| compound | symmetry | method | result |
|---|---|---|---|
| Pb8Zr7TcO24 | R3 | HSEsol | crystal density 8.33 g/cm^3; decomposition energy ΔE_d (compound minus competing phases) 47 meV/atom |
| As3LiO8 | C2/m, monoclinic | r2SCAN+rVV10 | crystal density 5.47 g/cm^3; decomposition energy ΔE_d (compound minus competing phases) 31 meV/atom; E_coh 4.24 eV/atom |
| C6Nb8Sn3 | P-6m2, hexagonal | r2SCAN+rVV10 | crystal density 8.09 g/cm^3; decomposition energy ΔE_d (compound minus competing phases) 37 meV/atom; E_coh 7.07 eV/atom; total DOS at the Fermi energy 0.37 per eV per atom |
| AsTe3 | P321, trigonal | r2SCAN+rVV10 | crystal density 4.51 g/cm^3; decomposition energy ΔE_d (compound minus competing phases) 132 meV/atom; E_coh 2.52 eV/atom |